[DFT-r2SCAN] Ca5Sn2 (space group Cccm) (remark: another defect is cheaper): formation energy E_f of the most favorable swap defect between two different elements = 2.76 eV
[DFT-r2SCAN] Fe₅Ir₄ (space group I4/mmm), (211) slab: vacuum work function = 4.66 eV
[DFT-r2SCAN] SrMg₉Zn₂ (space group I4₁/amd), (210) slab: molecular H₂ adsorption energy (DFT, r2SCAN) = -0.09 eV
[r2SCAN+rVV10] ScAsTe (space group Pnma), (103) slab: surface energy γ = 0.82 J/m^2
[r2SCAN+rVV10] SrLa₃Te₄ (space group Cmmm), (201) slab: surface energy γ = 0.55 J/m^2
[r2SCAN+D4] VS₃ (space group P2₁/m): volume per atom = 17.9 Å3/atom
[DFT-r2SCAN] Ca₃SnTe₄ (space group P4/mmm): bulk elastic modulus = 41 GPa
[DFT-HSE06] Ba₅CaMo₄O₁₈ (space group C2): magnetic moment = 0.00 Bohr magnetons per atom